DFT results

Within r2SCAN, tetragonal TiNb$_2$Si$_2$ (P4/mbm, No. 127) is found to have a worst-axis resistivity scaling figure of merit ρ$_0$ × λ of 40.3 ×10⁻¹⁶ Ω m².

monoclinic Ca$_3$InP (C2/m, No. 12) was studied in r²SCAN+rVV10, where its worst-axis resistivity scaling figure of merit ρ$_0$ × λ equals 604 ×10⁻¹⁶ Ω m².

Ca3Zr2TaN6 (C2/m) was studied in r2SCAN, where its worst-axis resistivity scaling figure of merit ρ$_0$ × λ equals 26.3 ×10⁻¹⁶ Ω m².

Within r2SCAN, CaAg4In2 (R-3m) is found to have a worst-axis resistivity scaling figure of merit ρ$_0$ × λ of 17.3 ×10⁻¹⁶ Ω m².

Within r2SCAN, Pd4Cu2Al (P1) is found to have a worst-axis resistivity scaling figure of merit ρ$_0$ × λ of 18.7 ×10⁻¹⁶ Ω m².

Within r2SCAN, YV2Co2 (I4/mmm) is found to have a worst-axis resistivity scaling figure of merit ρ$_0$ × λ of 12.9 ×10⁻¹⁶ Ω m².

Within r2SCAN, orthorhombic SrCaGaSi (Amm2, No. 38) is found to have a worst-axis resistivity scaling figure of merit ρ$_0$ × λ of 156 ×10⁻¹⁶ Ω m².

tetragonal PtCuZn$_2$ (I4/mmm, No. 139) was studied in r2SCAN, where its worst-axis resistivity scaling figure of merit ρ$_0$ × λ equals 11.1 ×10⁻¹⁶ Ω m².